Relaxed structures from a DFT study of randomly placed S atoms on Mo sites in Mo (Im-3m); 6.0 per 100 lattice sites

They can include metastable forms, forms that only their symmetry keeps from distorting, and reference structures, such as a clean host or a free molecule. Many lattices were held, and may come from another functional. Learned potentials proposed many of the starting structures, and made any amorphous part.

A periodic cell (188 Mo and 12 S atoms), relaxed in PBEsol with the lattice free:
200
Lattice="-3.1469 -6.2124 -12.4366 3.1176 -12.4237 6.2253 -13.9946 -1.5649 4.6282" pbc="T T T"
Mo -4.677 -7.768 -10.914
Mo -6.211 -9.392 -9.378
Mo -3.124 -9.326 -9.349
Mo -6.242 -6.252 -9.329
Mo -3.115 -6.222 -9.338
Mo -1.616 -14.018 -7.805
Mo -1.586 -10.897 -7.783
Mo -7.821 -10.841 -7.785
Mo -10.898 -7.761 -7.798
Mo -7.806 -7.766 -7.781
Mo -4.702 -7.761 -7.797
Mo -1.595 -7.774 -7.781
Mo -13.987 -7.742 -7.778
Mo -4.691 -4.702 -7.786
Mo -4.685 -10.869 -7.729
Mo -6.258 -15.519 -6.273
Mo -6.269 -12.47 -6.267
Mo -3.143 -12.436 -6.252
Mo -15.56 -9.345 -6.272
Mo -12.476 -12.449 -6.232
Mo -9.339 -12.442 -6.244
Mo -12.473 -9.338 -6.248
Mo -9.357 -9.323 -6.229
Mo -6.254 -9.331 -6.233
Mo -3.129 -9.32 -6.198
Mo -12.465 -6.201 -6.229
Mo -9.366 -6.213 -6.211
Mo -6.238 -6.228 -6.216
Mo -3.129 -6.213 -6.223
Mo -3.196 -15.61 -6.113
S -4.884 -16.953 -4.805
Mo -7.839 -17.103 -4.672
Mo -1.549 -17.133 -4.67
Mo -14.055 -14 -4.699
Mo -10.927 -13.971 -4.688
Mo -1.586 -13.987 -4.743
Mo -4.705 -13.928 -4.683
Mo -13.993 -10.891 -4.667
Mo -10.911 -10.885 -4.692
Mo -7.798 -10.878 -4.67
Mo -4.694 -10.875 -4.668
Mo -1.588 -10.881 -4.667
Mo -14.015 -7.762 -4.687
Mo -10.929 -7.812 -4.72
Mo -7.803 -7.753 -4.669
Mo -4.686 -7.755 -4.664
Mo -1.575 -7.752 -4.659
Mo -7.754 -4.65 -4.695
Mo -4.689 -4.648 -4.677
Mo -1.599 -4.624 -4.704
Mo -7.831 -13.986 -4.647
Mo -6.223 -15.551 -3.164
Mo -9.357 -9.311 -3.156
Mo -9.397 -6.173 -3.176
Mo -9.36 -18.651 -3.134
Mo -6.224 -18.636 -3.138
Mo -3.164 -15.568 -3.149
Mo -12.476 -15.543 -3.131
Mo -9.366 -15.548 -3.124
Mo -0.06 -15.511 -3.085
Mo -3.126 -12.462 -3.098
Mo -12.47 -12.429 -3.115
Mo -9.367 -12.426 -3.113
Mo -6.264 -12.415 -3.125
Mo -0.057 -12.436 -3.111
Mo -12.473 -9.303 -3.105
Mo -6.248 -9.311 -3.111
Mo -3.125 -9.337 -3.098
Mo -0.012 -9.304 -3.081
Mo -15.577 -6.215 -3.132
Mo -12.446 -6.18 -3.15
Mo -6.256 -6.213 -3.112
Mo -3.134 -6.213 -3.098
Mo -6.227 -3.098 -3.138
Mo -3.093 -3.099 -3.105
S -1.797 -14.177 -1.803
Mo -14.038 -17.105 -1.608
Mo -10.908 -17.094 -1.562
Mo -7.791 -17.097 -1.599
Mo -14.01 -13.987 -1.584
Mo -10.909 -13.995 -1.567
Mo -7.793 -13.985 -1.571
Mo -4.751 -13.993 -1.56
Mo -14.02 -10.877 -1.586
Mo -10.899 -10.87 -1.553
Mo -4.697 -10.888 -1.567
Mo -14.017 -7.755 -1.582
Mo -10.92 -7.774 -1.608
Mo -4.701 -7.775 -1.564
Mo -4.681 -4.665 -1.579
Mo -14.004 -4.636 -1.579
Mo -1.548 -1.488 -1.568
Mo -4.684 -17.112 -1.536
Mo -7.831 -10.845 -1.533
Mo -1.561 -10.84 -1.543
Mo -7.87 -7.753 -1.514
Mo -1.596 -7.774 -1.543
Mo -10.878 -4.695 -1.506
Mo -7.804 -4.688 -1.549
S -1.343 -4.607 -1.493
S -9.496 -9.272 -0.212
Mo -3.1 -15.494 -0.055
Mo -12.488 -18.649 -0.031
Mo -12.478 -15.54 -0.011
Mo -9.348 -15.538 -0.007
Mo -6.259 -15.544 0.003
Mo -0.043 -15.54 -0.02
Mo -9.366 -12.457 0.007
Mo -12.484 -12.44 0.012
Mo -6.247 -12.422 -0.015
Mo -3.143 -12.423 -0.02
Mo -12.507 -9.326 0.008
Mo -6.238 -9.324 0.003
Mo -3.134 -9.327 0.01
Mo -0.038 -9.263 -0.035
Mo -12.503 -6.234 -0.021
Mo -6.195 -6.217 -0.028
Mo -3.106 -6.242 0.032
Mo -0.028 -6.171 -0.008
Mo -3.031 -3.186 -0.035
Mo -9.326 -3.059 -0.04
Mo -6.215 -3.094 -0.029
Mo -0.054 -3.111 -0.031
S 0.14 -12.379 0.117
S -9.13 -6.211 0.139
Mo -10.813 -4.711 1.421
Mo -10.965 -17.078 1.538
Mo -7.782 -13.962 1.529
Mo -4.67 -13.984 1.542
Mo 1.552 -13.919 1.548
Mo -10.889 -10.863 1.53
Mo -4.657 -10.889 1.536
Mo -1.554 -10.891 1.534
Mo -10.823 -7.779 1.487
Mo -4.68 -7.783 1.516
Mo -7.769 -4.693 1.547
Mo -4.705 -4.66 1.536
Mo -7.752 -1.579 1.548
Mo -4.626 -1.599 1.54
Mo -10.914 -13.984 1.557
Mo -1.524 -13.962 1.569
Mo -7.763 -10.865 1.564
Mo 1.409 -10.84 1.568
Mo -1.534 -7.846 1.577
Mo -14.034 -7.727 1.572
Mo -7.77 -7.742 1.574
S -1.805 -4.876 1.643
Mo -14.01 -4.693 1.554
S -7.815 -17.025 1.698
Mo -0.048 -6.086 3.025
Mo -9.312 -15.566 3.096
Mo -12.42 -15.486 3.131
Mo -6.247 -15.541 3.091
Mo -0.025 -12.458 3.136
Mo -12.457 -12.435 3.133
Mo -9.337 -12.419 3.057
Mo -6.24 -12.439 3.091
Mo -3.113 -12.428 3.097
Mo -12.443 -9.29 3.094
Mo -9.329 -9.335 3.088
Mo -6.228 -9.339 3.12
Mo -3.182 -9.309 3.116
Mo -3.131 -6.276 3.136
Mo -12.319 -6.202 3.097
Mo -6.214 -6.244 3.094
Mo -12.432 -3.164 3.086
Mo -9.354 -3.124 3.08
Mo -6.215 -3.103 3.099
S 0.205 -9.242 3.172
Mo -9.364 -6.193 3.156
S -11.042 -4.578 4.543
Mo -7.793 -13.975 4.646
Mo -4.674 -10.921 4.637
Mo -1.522 -10.858 4.57
Mo 1.545 -10.834 4.623
Mo -10.859 -7.824 4.642
Mo -7.772 -7.774 4.641
Mo -1.394 -7.831 4.598
Mo -13.963 -1.575 4.614
Mo -4.64 -13.984 4.656
Mo -1.537 -13.995 4.677
Mo -10.793 -13.939 4.677
Mo -10.89 -10.903 4.675
Mo -7.785 -10.894 4.669
S -4.473 -7.766 4.719
Mo -7.739 -4.671 4.651
Mo -12.371 -6.176 6.128
Mo -9.314 -15.581 6.218
Mo -6.184 -12.453 6.204
S -9.429 -12.426 6.158
Mo -3.059 -12.384 6.223
Mo 0.002 -12.428 6.206
Mo -12.462 -9.346 6.233
Mo -9.31 -9.303 6.183
Mo -6.204 -9.318 6.195
Mo -10.859 -13.954 7.694
Mo -10.748 -10.929 7.704
Mo -7.753 -10.869 7.74
Mo -7.772 -13.995 7.762
Mo -9.302 -12.468 9.334

A periodic cell (188 Mo and 12 S atoms), relaxed in PBEsol with the lattice free:
200
Lattice="-0.0308 -6.1989 -12.4114 -12.4669 -6.2684 3.1072 -6.1868 12.4316 -6.2381" pbc="T T T"
Mo -7.739 4.706 -17.138
Mo -9.357 3.102 -15.565
Mo -12.399 3.193 -15.608
Mo -18.654 -0.04 -15.516
Mo -6.219 3.103 -15.537
Mo -6.219 6.216 -15.535
S -12.361 0.12 -15.438
Mo -13.965 1.494 -14.068
Mo -17.151 -1.599 -13.996
Mo -14.034 -1.577 -14.018
Mo -7.786 -1.58 -13.979
Mo -10.934 -1.537 -14.007
Mo -4.669 -1.491 -13.979
Mo -10.914 1.522 -14.011
Mo -7.778 1.545 -13.974
Mo -4.665 1.56 -13.979
Mo -7.759 4.668 -13.997
Mo -17.113 1.512 -13.949
Mo -10.872 4.653 -13.928
Mo -15.566 -3.142 -12.451
Mo -6.197 -3.088 -12.458
Mo -15.553 -0.046 -12.463
Mo -15.533 3.086 -12.463
Mo -12.445 3.085 -12.451
Mo -15.573 -6.25 -12.421
Mo -3.165 -6.16 -12.406
Mo -12.451 -3.142 -12.449
Mo -9.348 -3.146 -12.443
Mo -3.083 -3.099 -12.437
Mo -12.465 -0.038 -12.394
Mo -9.34 -0.021 -12.44
Mo -6.224 0.003 -12.418
Mo -3.095 0.015 -12.417
Mo -9.313 3.104 -12.427
Mo -6.223 3.118 -12.427
Mo -9.303 6.223 -12.436
Mo -6.2 6.262 -12.406
Mo -7.807 -7.766 -10.951
Mo -7.77 -4.739 -10.954
Mo -17.112 1.513 -10.95
Mo -14 -7.832 -10.863
Mo -14.002 -4.707 -10.887
Mo -10.904 -4.697 -10.892
Mo -4.706 -4.652 -10.866
Mo -1.568 -4.647 -10.877
Mo -17.118 -1.591 -10.872
Mo -14.022 -1.587 -10.873
Mo -10.893 -1.585 -10.885
Mo -7.782 -1.583 -10.882
Mo -4.656 -1.557 -10.861
Mo -14.008 1.535 -10.895
Mo -10.883 1.543 -10.889
Mo -7.777 1.546 -10.868
Mo -4.663 1.57 -10.861
Mo -14.002 4.645 -10.883
Mo -10.895 4.645 -10.885
Mo -4.649 4.633 -10.9
Mo -7.769 4.664 -10.881
Mo -7.836 7.784 -10.878
Mo -10.907 -7.748 -10.811
S -4.51 -7.819 -10.656
Mo -9.321 -9.387 -9.352
Mo -12.422 6.239 -9.352
Mo -6.14 9.19 -9.405
Mo -12.41 -9.396 -9.338
Mo -9.322 -6.25 -9.336
Mo -6.196 -6.252 -9.291
Mo -12.457 -6.24 -9.308
Mo -3.131 -6.23 -9.308
Mo -15.564 -3.146 -9.327
Mo -12.451 -3.134 -9.318
Mo -9.327 -3.149 -9.344
Mo -6.231 -3.117 -9.327
Mo -3.121 -3.119 -9.325
Mo -15.586 -0.009 -9.324
Mo -12.464 -0.027 -9.335
Mo -9.347 -0.015 -9.317
Mo -6.233 -0.003 -9.313
Mo -3.116 -0.007 -9.311
Mo -18.647 3.055 -9.315
Mo -15.595 3.069 -9.322
Mo -12.457 3.103 -9.329
Mo -9.348 3.114 -9.325
Mo -6.211 3.129 -9.291
Mo -3.117 3.127 -9.278
Mo -9.334 6.194 -9.347
Mo -6.201 6.22 -9.34
S -17.163 1.575 -7.962
S -4.809 4.765 -7.885
Mo -14.003 -7.812 -7.758
Mo -10.903 -7.806 -7.762
Mo -7.791 -7.804 -7.772
Mo -14.027 -4.696 -7.75
Mo -10.898 -4.69 -7.773
Mo -7.787 -4.69 -7.778
Mo -4.681 -4.673 -7.773
Mo -1.56 -4.654 -7.754
Mo -14.021 -1.581 -7.76
Mo -10.905 -1.578 -7.778
Mo -7.78 -1.584 -7.769
Mo -14.004 1.523 -7.758
Mo -4.646 1.51 -7.752
Mo -10.914 1.552 -7.785
Mo -7.776 1.57 -7.766
Mo -14.035 4.649 -7.764
Mo -7.832 4.689 -7.78
Mo -7.803 7.827 -7.818
Mo -10.837 7.85 -7.809
Mo -4.676 -1.555 -7.744
Mo -1.561 -1.543 -7.742
Mo -17.161 4.716 -7.749
Mo -10.925 4.701 -7.74
Mo -9.355 -0.01 -6.263
Mo -15.599 3.072 -6.256
Mo -6.199 3.138 -6.252
Mo -6.219 6.198 -6.268
Mo -6.237 9.307 -6.254
Mo -12.482 -9.354 -6.21
Mo -12.464 -6.234 -6.189
Mo -9.345 -6.244 -6.211
Mo -6.233 -6.202 -6.19
Mo -12.452 -3.123 -6.198
Mo -9.353 -3.125 -6.19
Mo -6.235 -3.105 -6.195
Mo -3.132 -3.115 -6.236
Mo -15.586 -0.051 -6.216
Mo -12.453 -0.021 -6.225
Mo -6.242 -0.021 -6.197
Mo -3.112 -0.022 -6.175
Mo -12.462 3.041 -6.209
Mo -9.359 3.113 -6.203
Mo -3.087 3.101 -6.186
S -12.596 5.865 -6.167
Mo -15.622 6.253 -6.185
Mo -9.323 6.265 -6.243
Mo -9.378 9.358 -6.1
Mo -10.915 -4.693 -4.656
Mo -7.821 -4.67 -4.655
Mo -10.904 -1.551 -4.683
Mo -14.015 1.498 -4.663
Mo -10.856 1.526 -4.668
Mo -7.782 1.552 -4.652
Mo -4.698 1.561 -4.731
Mo -17.217 4.532 -4.725
Mo -14.087 4.598 -4.705
Mo -7.749 4.639 -4.695
Mo -10.934 4.697 -4.677
Mo -13.787 7.601 -4.702
Mo -10.9 7.647 -4.661
Mo -7.757 7.771 -4.693
Mo -4.646 7.758 -4.691
Mo -10.912 -7.804 -4.638
Mo -14.027 -4.684 -4.638
Mo -4.688 -4.662 -4.644
Mo -13.988 -1.587 -4.644
Mo -4.65 -1.589 -4.589
Mo -7.821 -1.509 -4.629
Mo -1.583 -1.542 -4.568
Mo -17.106 1.512 -4.637
Mo -1.562 1.533 -4.621
Mo -4.621 4.646 -4.646
S -9.195 0.128 -3.256
Mo -15.639 6.216 -3.203
Mo -12.498 -6.266 -3.118
Mo -9.362 -6.25 -3.087
Mo -12.433 -3.158 -3.063
Mo -6.325 -3.113 -3.111
Mo -15.581 -0.057 -3.13
Mo -12.468 -0.045 -3.115
Mo -6.161 0.023 -3.113
Mo -3.256 0.15 -3.052
Mo -15.575 3.08 -3.126
Mo -12.463 3.065 -3.143
Mo -9.338 3.147 -3.126
Mo -6.183 3.076 -3.093
Mo -3.07 3.072 -3.074
Mo -9.26 6.185 -3.141
Mo -6.204 6.203 -3.137
Mo -9.382 -3.205 -3.037
S -3.231 -2.978 -2.871
Mo -10.952 -4.784 -1.572
Mo -14.009 -1.598 -1.567
Mo -7.802 -1.573 -1.616
Mo -1.663 -1.605 -1.606
Mo -1.461 1.43 -1.551
Mo -14.005 1.485 -1.575
Mo -7.859 1.459 -1.593
Mo -10.882 1.556 -1.611
S -4.522 1.859 -1.583
Mo -7.771 -4.735 -1.482
Mo -4.747 -1.564 -1.53
S -10.854 -1.884 -1.446
S -6.477 -0.11 -0.189
Mo -9.35 -3.176 0.034
Mo -6.216 -3.154 0.001
Mo -12.388 -3.093 -0.013
Mo -12.426 -0.072 -0.039
Mo -9.439 -0.117 -0.036
S -12.712 -6.537 0.081
S -10.672 -4.51 1.578

A periodic cell (188 Mo and 12 S atoms), relaxed in PBEsol with the lattice free:
200
Lattice="-0.0189 12.4381 6.2353 0.0231 6.2033 -12.4389 -15.5523 0.0073 0.0325" pbc="T T T"
Mo -10.855 7.749 -10.853
Mo -4.644 7.723 -10.888
Mo -13.993 7.765 -10.855
Mo -7.747 7.761 -10.869
Mo -1.51 7.809 -10.854
S -15.351 9.14 -9.433
Mo -15.52 6.152 -9.29
Mo -12.431 6.197 -9.295
Mo -9.33 6.181 -9.301
Mo -6.209 6.205 -9.315
Mo -3.088 6.234 -9.318
Mo -12.365 9.324 -9.283
Mo -9.311 9.287 -9.288
Mo -6.184 9.323 -9.324
Mo -3.218 9.369 -9.349
Mo -9.336 12.418 -9.302
Mo -6.202 12.395 -9.321
Mo -0.054 12.399 -9.306
Mo -12.429 12.426 -9.247
S -1.885 10.831 -7.866
Mo -4.655 4.662 -7.757
Mo -1.535 4.67 -7.772
Mo -13.996 7.795 -7.788
Mo -4.658 7.767 -7.752
Mo -1.509 7.775 -7.803
Mo -7.738 10.866 -7.765
Mo -7.763 13.965 -7.759
Mo -4.647 13.971 -7.756
Mo -1.507 13.957 -7.756
Mo -10.908 4.617 -7.724
Mo -13.964 4.655 -7.735
Mo -7.743 4.67 -7.733
Mo -7.752 7.744 -7.717
Mo -10.866 7.755 -7.744
Mo -13.99 10.883 -7.735
Mo -10.858 10.859 -7.746
Mo -4.661 10.905 -7.684
Mo -13.965 14.024 -7.721
Mo -10.897 14.003 -7.72
S -12.506 15.505 -6.359
Mo -3.037 6.241 -6.259
S -15.242 12.499 -6.28
Mo -9.259 3.116 -6.186
Mo -3.098 3.122 -6.213
Mo 0.004 3.13 -6.204
Mo -15.53 6.239 -6.195
Mo -9.365 6.195 -6.202
Mo -12.428 6.255 -6.166
Mo -12.412 9.335 -6.176
Mo -9.304 9.314 -6.178
Mo -6.215 9.342 -6.191
Mo -3.093 9.327 -6.239
Mo -0.028 9.329 -6.192
Mo -12.399 12.363 -6.195
Mo -9.325 12.413 -6.224
Mo -6.22 12.41 -6.186
Mo -3.084 12.423 -6.201
Mo -9.298 15.534 -6.173
Mo -6.233 15.513 -6.192
Mo -3.101 15.532 -6.169
Mo -0.097 15.557 -6.16
Mo -9.338 18.635 -6.187
Mo -6.229 18.619 -6.184
S -6.289 6.243 -6.004
Mo -4.71 4.709 -4.763
Mo -1.561 4.686 -4.654
Mo -4.665 7.723 -4.713
Mo -1.546 7.798 -4.67
Mo -13.956 13.986 -4.718
Mo -4.7 13.971 -4.662
Mo -13.985 17.066 -4.667
Mo -1.567 17.146 -4.657
Mo -14.003 4.698 -4.614
Mo -10.881 4.652 -4.644
Mo -7.717 4.704 -4.626
Mo -7.711 7.712 -4.632
Mo -13.992 7.812 -4.648
Mo -10.862 7.784 -4.632
Mo -7.746 10.844 -4.638
Mo -14.018 10.913 -4.644
Mo -10.835 10.899 -4.612
Mo -4.64 10.851 -4.643
Mo -1.525 10.875 -4.642
Mo -7.792 13.942 -4.619
Mo -10.903 13.995 -4.629
Mo -10.891 17.088 -4.647
Mo -7.77 17.091 -4.624
Mo -4.662 17.089 -4.642
S -1.62 14.052 -4.39
Mo -3.093 6.224 -3.154
Mo -9.342 3.123 -3.078
Mo -6.193 3.14 -3.093
Mo -3.133 3.137 -3.095
Mo 0.005 3.121 -3.103
Mo -15.522 6.232 -3.082
Mo -12.416 6.244 -3.079
Mo -9.309 6.209 -3.09
Mo -15.524 9.341 -3.071
Mo -9.311 9.3 -3.073
Mo -6.169 9.27 -3.06
Mo -3.083 9.336 -3.125
Mo -12.42 9.354 -3.084
Mo -12.493 12.444 -3.093
Mo -6.21 12.395 -3.086
Mo -3.101 12.474 -3.101
Mo -0.005 12.472 -3.069
S -9.557 12.694 -3.107
Mo -6.223 15.535 -3.07
Mo -0.013 15.535 -3.107
Mo -12.461 15.572 -3.127
Mo -9.334 15.592 -3.063
Mo -3.107 15.551 -3.089
Mo -12.448 3.144 -3.049
Mo -6.087 6.184 -2.877
Mo -10.876 1.543 -1.55
Mo -1.572 1.565 -1.551
S -4.34 4.726 -1.627
Mo -1.535 4.68 -1.555
Mo -1.557 7.776 -1.558
Mo -10.85 10.944 -1.557
Mo -4.644 10.906 -1.55
Mo -7.823 13.95 -1.551
Mo -14.012 1.543 -1.535
Mo -4.691 1.527 -1.541
Mo -7.779 1.56 -1.539
Mo -13.971 4.708 -1.461
Mo -10.876 4.679 -1.514
Mo -7.761 4.651 -1.518
Mo -13.993 7.797 -1.513
Mo -10.862 7.796 -1.531
Mo -7.79 7.758 -1.525
Mo -14.006 10.906 -1.526
Mo -7.755 10.862 -1.527
Mo -1.555 10.878 -1.547
Mo -13.962 14.041 -1.513
Mo -10.902 14.01 -1.514
Mo -4.666 13.969 -1.543
Mo -1.541 13.995 -1.499
S -4.809 7.794 -1.329
Mo -12.431 0.021 0.022
Mo -3.105 0.026 0.003
Mo -12.444 3.046 0.016
Mo -9.348 3.108 0.029
Mo -6.243 3.092 0.035
Mo -0.034 3.118 -0.049
Mo -3.184 3.168 0.026
Mo -9.323 6.23 0.014
Mo -3.128 6.239 -0.016
Mo -0.058 6.231 0.009
Mo -15.55 9.328 0.041
Mo -9.333 9.335 0.026
Mo -6.237 9.331 0.002
Mo -3.128 9.309 -0.003
Mo -12.418 9.373 -0.003
Mo -15.542 12.448 0.046
Mo -12.445 12.392 0.032
Mo -6.235 12.429 0.027
Mo -3.111 12.431 0.026
S -12.325 15.383 -0.03
Mo -6.238 15.483 0.001
Mo -6.231 6.232 0.065
Mo -9.321 12.425 0.072
S -12.623 6.054 0.263
S -4.816 4.533 1.543
Mo -1.514 4.652 1.534
Mo -14.039 4.618 1.617
Mo -10.929 4.689 1.554
Mo -7.833 4.66 1.584
Mo -14.01 7.707 1.588
Mo -10.918 7.759 1.556
Mo -7.781 7.765 1.579
Mo -4.649 7.763 1.608
Mo -1.558 7.767 1.581
Mo -14.023 10.873 1.595
Mo -10.883 10.891 1.582
Mo -7.788 10.884 1.6
Mo -4.672 10.87 1.569
Mo -1.566 10.875 1.559
Mo -13.98 14.026 1.58
Mo -10.904 14.025 1.565
Mo -7.77 14.001 1.602
Mo -4.669 14.004 1.578
Mo -1.563 13.995 1.564
Mo -3.145 6.202 3.105
Mo -12.451 9.325 3.069
Mo -9.365 9.316 3.134
Mo -6.231 9.321 3.134
Mo -3.103 9.315 3.139
Mo -15.554 12.446 3.146
Mo -12.459 12.445 3.14
Mo -9.351 12.444 3.148
Mo -6.241 12.436 3.133
Mo -3.108 12.439 3.125
Mo -15.557 9.319 3.153
Mo -14.007 10.853 4.718
Mo -10.921 10.863 4.697
Mo -7.784 10.881 4.698
Mo -4.67 10.878 4.698
Mo -1.574 10.875 4.672
Mo -15.569 12.442 6.257
